First-principles data

rhombohedral GeTe, neutral Te-on-Ge antisite defect, 32-atom cell
functional: r2SCAN
mean outward shift of the defect site's first shell of neighbours: 0.130 Å
largest shift of a host atom: 0.235 Å